Cs1 F12 In3 Tl2 in R-3m was studied in DFT-r2SCAN, where its volume per atom equals 19.6 Å3/atom. Within DFT-r2SCAN, O3 Pt1 Sr1 in P6_3mc is found to have an elastic constant C11 of 108 GPa, an elastic constant C12 of 32.2 GPa, an elastic constant C13 of 29.2 GPa, an elastic constant C33 of 274 GPa and an elastic constant C44 of -0.5 GPa. Ac1 Ag1 F4 in P4/mmm was studied in DFT-r2SCAN, where its in-plane (ab) hole effective mass equals 6.0 m0 and its hole effective mass along [001] equals 35 m0. Within DFT-r2SCAN, Y5 Zn2 in C2/c is found to have an Y 4d PDOS at EF (states/eV/Y atom) of 0.76 and a Zn 3d PDOS at EF (states/eV/Zn atom) of 0.016.